## wurtzite gallium(III) nitride [P6₃mc, No. 186], B dopant on a Ga site next to a native N interstitial (B_{Ga}–Nᵢ), charge +2, spin 1/2, about Cs symmetry, nucleus: N with 1 B at 1.46 Å and 3 Ga at 1.94 to 2.07 Å, 2.41 Å from the atom with the most spin
HSE results
¹⁴N isotropic hyperfine coupling constant: 5.95 MHz
axial part b of the ¹⁴N hyperfine interaction (A∥ = a_iso + 2b): 1.35 MHz
quadrupolar coupling constant C_Q for nitrogen-14: -1.22 MHz
asymmetry of the EFG tensor: 0.20
net spin within the atom's Voronoi cell: 0.022 electrons
l = 0 projected spin population in the atom's PAW sphere: 0.002 electrons

## β-Si3N4 [P63/m], Mg on Si's site next to O on N's site, charge 0, spin 1/2, on the N site with 3 Si at a mean 1.74 Å, about C1 symmetry, nucleus: N with 3 Si at 1.74 to 1.76 Å, 2.79 Å from the atom with the most spin
r2SCAN on HSE06 geometries results
remark: in a test radical the isotropic part was over 25% off the all-electron value
¹⁴N isotropic hyperfine coupling constant: 8.59 MHz
axial part b of the ¹⁴N hyperfine interaction (A∥ = a_iso + 2b): 4.96 MHz

## wurtzite aluminum nitride [P6₃mc, No. 186], As dopant on an Al site (As_{Al}), charge +1, spin 1/2, about Cs symmetry, nucleus: N with 1 As at 1.92 Å and 3 Al at 1.93 to 1.95 Å, 3.19 Å from the atom with the most spin
DD-PBE0 on HSE06 geometries results
remark: this charge is never the stable one
¹⁴N isotropic hyperfine coupling constant: 31.1 MHz
axial part b of the ¹⁴N hyperfine interaction (A∥ = a_iso + 2b): 4.23 MHz
quadrupolar coupling constant C_Q for nitrogen-14: 2.62 MHz
net spin within the atom's Voronoi cell: 0.080 electrons

## c-boron nitride, C dopant on a B site (C_{B}), charge 0, spin 1/2, about C3v symmetry, nucleus: N with 4 B at 1.55 to 1.56 Å, 3.75 Å from the atom with the most spin, mean of 3 alike
HSE results
remark: this charge is never the stable one
¹⁴N isotropic hyperfine coupling constant: 5.42 MHz
axial part b of the ¹⁴N hyperfine interaction (A∥ = a_iso + 2b): 0.29 MHz
quadrupolar coupling constant C_Q for nitrogen-14: 0.06 MHz
net spin within the atom's Voronoi cell: 0.005 electrons
l = 0 projected spin population in the atom's PAW sphere: 0.002 electrons
N_p↑ − N_p↓ in the atom's PAW sphere: 0.003 electrons

## Si2N2O [Cmc21], vacancy of N next to interstitial H, charge +1, spin 1/2, about C1 symmetry, nucleus: N with 3 Si at 1.69 to 1.74 Å, 1.69 Å from the atom with the most spin
HSE results
remark: this charge is never the stable one
¹⁴N isotropic hyperfine coupling constant: 15.3 MHz
axial part b of the ¹⁴N hyperfine interaction (A∥ = a_iso + 2b): 4.60 MHz
quadrupolar coupling constant C_Q for nitrogen-14: -1.78 MHz
asymmetry of the EFG tensor: 0.17
net spin within the atom's Voronoi cell: 0.084 electrons
l = 0 projected spin population in the atom's PAW sphere: 0.006 electrons

## IGZO [P2/m, No. 10], N dopant on an O site next to a N dopant on an O site (N_{O}–N_{O}), Ga and Zn ordered in rows, charge +3, spin 1/2, on the O site with 2 Ga and 2 Zn at a mean 1.99 Å and the O site with 1 Ga and 3 In at a mean 2.15 Å, about Cs symmetry, nucleus: N with 1 N at 1.18 Å and 1 Ga at 1.98 Å, part of the defect, 1.18 Å from the atom with the most spin
DD-PBE0 on HSE06 geometries results
¹⁴N isotropic hyperfine coupling constant: 3.12 MHz
axial part b of the ¹⁴N hyperfine interaction (A∥ = a_iso + 2b): 16.8 MHz
quadrupolar coupling constant C_Q for nitrogen-14: 4.03 MHz
net spin within the atom's Voronoi cell: 0.284 electrons

## hafnon (hafnium orthosilicate), N dopant on an O site (N_{O}), charge 0, spin 1/2, about Cs symmetry, nucleus: N with 1 Si at 1.71 Å and 2 Hf at 2.16 to 2.27 Å, part of the defect and with the most spin
HSE results
¹⁴N isotropic hyperfine coupling constant: 21.5 MHz
axial part b of the ¹⁴N hyperfine interaction (A∥ = a_iso + 2b): 38.5 MHz
quadrupolar coupling constant C_Q for nitrogen-14: 6.05 MHz
asymmetry of the EFG tensor: 0.24
net spin within the atom's Voronoi cell: 0.865 electrons
l = 0 projected spin population in the atom's PAW sphere: 0.018 electrons

## monoclinic gallia, N dopant on an O site (N_{O}), charge +2, spin 1/2, on the O site with 3 Ga at a mean 1.91 Å, about C1 symmetry, nucleus: N with 1 O at 1.35 Å and 2 Ga at 1.95 to 2.10 Å, part of the defect and with the most spin
DD-PBE0 on HSE06 geometries results
¹⁴N isotropic hyperfine coupling constant: 34.0 MHz
axial part b of the ¹⁴N hyperfine interaction (A∥ = a_iso + 2b): 36.5 MHz
quadrupolar coupling constant C_Q for nitrogen-14: -5.18 MHz
net spin within the atom's Voronoi cell: 0.695 electrons